amorphous Hf0.8Al0.2O1.9 on Ge
functional: dielectric-dependent PBE0
remark: a learned potential made the glass; this method failed its lab check
calculated energy gap of the insulator: 6.390 eV

R32 Ni3S2(10-11) on Amm2 BaTiO3(100)
functional: r2SCAN+rVV10 with HSE06 band edges
remark: this method failed a lab check: a barrier's change between two metals on one substrate
E$_c$ − E$_F$ at the interface: 0.58 eV
E$_F$ − E$_v$ at the interface: 2.93 eV

orthorhombic perovskite NaMgF$_3$(001)/trigonal SiO$_2$(10-10) heterointerface
functional: r2SCAN+rVV10 with HSE06 band edges
E$_v$(NaMgF$_3$) - E$_v$(SiO$_2$): -1.26 eV
E$_c$(NaMgF$_3$) - E$_c$(SiO$_2$): 0.48 eV

a-BaTiO$_3$/GaN interface
functional: r2SCAN with hybrid band edges
remark: a learned potential made the glass; this method failed a lab check: barrier for electrons
electron tunneling barrier: 1.904 eV